{"formula": "amorphous indium-zinc oxide (2:1 In:Zn)", "case": "O atom (bonded to 4 In at 2.09 to 2.31 Å), quenched, defect-free, sample ID 1", "xc": "LAK on r2SCAN geometries", "remark": "such values missed their lab check; a learned potential made the glass; the sign means little, as η is near 1", "quadrupole coupling C_Q of ¹⁷O [MHz]": 2.77}
{"formula": "monoclinic zirconium dioxide", "sg": "P21/c", "case": "Na atom occupying a Zr lattice site, μ_i = μ_i(pure element) for every species", "xc": "r2SCAN with HSE06 band edges", "remark": "an unsure finite-size correction; not checked against measurements", "formation energy with Fermi level in mid gap [eV]": 7.89, "most stable charge with Fermi level in mid gap [e]": -3}
{"formula": "SiH2Cl2 adsorbed on bare Ru(0001)", "case": "coverage 0.99 per nm², reacted: split into SiCl2 (on Ru) and 2 × H (on Ru), 2 Si-H bonds opened", "xc": "vdW-DF2", "shortest bond from adsorbate Si to surface Ru [Å]": 2.38}
{"formula": "gas-phase DEA reaction HSO2 + e⁻ → S(O)H⁻ + O", "xc": "PBE0-D3(BJ)//ωB97X-D3(BJ)", "remark": "not checked against measurements", "thermochemical threshold energy at 0 K [eV]": 2.68}
{"formula": "amorphous InGaZnO4 with a low mass density of 4.75 g cm⁻³", "case": "Ga atom (bonded to 4 O at 1.82 to 1.95 Å), quenched, defect-free, sample ID 6", "xc": "HSE06 on r2SCAN geometries", "remark": "such values missed their lab check; a learned potential made the glass", "quadrupole coupling C_Q of ⁷¹Ga [MHz]": -24.1}
{"formula": "dissociation of GeCl4(NH3) into GeCl3(NH3) and Cl in the gas phase", "xc": "B2GP-PLYP-D3(BJ)//ωB97X-D3(BJ)", "remark": "not checked against measurements", "bond dissociation energy at 0 K [eV]": 3.37}
{"formula": "anatase (titanium dioxide)", "case": "Cr atom occupying a Ti lattice site, most favourable atomic arrangement for each defect charge", "xc": "DD-r2SCAN", "remark": "the supercell may bias an open shell's anisotropy; not checked against measurements", "lowest principal value of the elastic dipole (positive if it expands the crystal) (charge +1, Fermi level at the valence band top) [eV]": -5.8, "middle principal value of the elastic dipole (positive if it expands the crystal) (charge +1, Fermi level at the valence band top) [eV]": -1.1, "highest principal value of the elastic dipole (positive if it expands the crystal) (charge +1, Fermi level at the valence band top) [eV]": -0.4}
{"formula": "dissociation of SbClBr2 into SbBr2 and Cl in the gas phase", "xc": "CCSD(T)//ωB97X-D3(BJ)", "remark": "not checked against measurements", "bond dissociation energy at 0 K [eV]": 3.28}